First-principles data

## ThCu4In [F-43m]
r²SCAN results
E$_{form}$: -0.1 eV atom⁻¹

## KSr$_{15}$Ir$_8$Ta$_8$O$_{48}$ [R3, #146]
r²SCAN results
E$_{form}$: -2.6 eV atom⁻¹

## CsCu$_7$ [P$\bar{3}$m1, #164]
r2SCAN+rVV10 results
E$_{form}$: 0.1 eV atom⁻¹

## MgNiPt$_5$Au$_3$ [C2/m, #12]
r²SCAN results
E$_{form}$: -0.2 eV atom⁻¹

## Zr16Co2As17 [P-3m1]
r²SCAN results
E$_{form}$: -1.2 eV atom⁻¹

## Li4ZnN2 [R-3m]
r²SCAN results
E$_{form}$: -0.5 eV atom⁻¹

## CaNi3ZnC [P6/mmm]
r²SCAN results
E$_{form}$: -0.3 eV atom⁻¹

## Mg$_2$MnN$_2$ [P$\bar{3}$m1, #164]
r2SCAN+rVV10 results
E$_{form}$: -0.7 eV atom⁻¹

## Mg$_3$Be$_4$Te$_7$ [P3m1, #156]
r²SCAN results
E$_{form}$: -0.6 eV atom⁻¹

## K$_2$SeO$_3$ [P$\bar{3}$m1, #164]
r²SCAN results
E$_{form}$: -1.6 eV atom⁻¹
experiment: K2SeO3 (phase not stated): formation enthalpy = -982 kJ/mol (298 K)

## Co$_{36}$IrB$_{35}$ [P1, #1]
r²SCAN results
E$_{form}$: -0.2 eV atom⁻¹

## TbCuAuAs2 [P3m1]
r²SCAN results
E$_{form}$: -0.7 eV atom⁻¹

## Ti$_2$AlGe$_3$ [Amm2, #38]
r²SCAN results
E$_{form}$: -0.5 eV atom⁻¹

## Hf2Zr7InC8Sb [P3m1]
r²SCAN results
E$_{form}$: -0.9 eV atom⁻¹

## Ir3Sn7 [Im-3m]
r²SCAN results
E$_{form}$: -0.2 eV atom⁻¹

## TaO(AsO$_4$) [Pnma, #62]
r²SCAN results
E$_{form}$: -2.2 eV atom⁻¹

## Pd4Al3Sn [P21]
PBEsol results
E$_{form}$: -0.8 eV atom⁻¹

## Nd3SbSe3 [R3c]
r²SCAN results
E$_{form}$: -1.9 eV atom⁻¹

## NaLiIn2Te4 [I-4]
HSE06+D3 results
E$_{form}$: -0.7 eV atom⁻¹

## SrIrO$_4$ [Pnma, #62]
r²SCAN results
E$_{form}$: -1.6 eV atom⁻¹

## Ca$_2$Ga$_2$O$_5$ [Ima2, #46]
HSE06 results
E$_{form}$: -2.5 eV atom⁻¹

## CuVO$_3$ [Imma, #74]
r2SCAN+U results
E$_{form}$: -1.7 eV atom⁻¹

## RbYPt$_4$ [R$\bar{3}$m, #166]
r²SCAN results
E$_{form}$: -0.7 eV atom⁻¹

## Ca2TeSe [Pmmn]
r2SCAN+rVV10 results
E$_{form}$: -2.1 eV atom⁻¹